With DFT-r2SCAN, we obtain for rhombohedral Zn25Fe2Se27 (R3m, no. 160) (far pair) a shortest distance between the two Fe atoms of 6.941 Å.